Calculated properties

| formula | case | theory | remark | result |
|---|---|---|---|---|
| methylated amorphous SiO2 with 2.8 Si-CH3/nm² and 1.4 OH/nm² (model of SiOCH) | reaction O-[C4H12NSi]* + Ta(NMe2)5 → O-Ta(NMe2)4* + [C4H12NSi]NMe2 (Ta(NMe2)5 = pentakis(dimethylamido)tantalum) at a full inhibitor layer of bis(dimethylamino)dimethylsilane (bound by SiMe2(NMe2)2 + H* → SiC4H12N* + C2H7N; 0.7 per nm²), supercell area of 1.45 nm² | r2SCAN+rVV10 | not checked against measurements; a higher saddle may lie on the way; from a constrained structure, not a true saddle; one patch of a glass that a learned potential made; the slab may have a lower form | TS energy relative to separated reactants 2.32 eV; energy barrier with respect to the adsorbed state 3.06 eV |
| amorphous oxide with a metal composition of In:Ga:Zn = 1:3:6 | In atom (with a share of the trapped electrons; neighbours O at 2.09, 2.20, 2.20 and 2.26 Å; nearest metal Zn at 2.61 Å; 4.48 Å from the defect) at interstitial H (charge -1; as a hydroxyl; nearest metals Zn at 2.4 Å, Zn at 2.4 Å, Zn at 2.6 Å, Ga at 2.7 Å and Ga at 2.8 Å) | HSE06 on r2SCAN geometries | such values missed their lab check, which had only other elements; a learned potential made the glass; metals trap two of the electrons, and in HSE06 such forms are almost never as stable as charge +1; includes a lasting rearrangement of the glass | ¹¹⁵In quadrupolar coupling constant C_Q -255 MHz; quadrupolar asymmetry parameter η_Q 0.72 |